First-principles data

We ran revPBE on Rh₄ZnMgO₈ (F4̄3m, no. 216) (remark: doubtful: it includes the strain energy of another functional's geometry) and found that its MgRh₂O₄–ZnRh₂O₄ mixing energy (Fd3̄m endmembers as reference) is -1.715 meV/atom.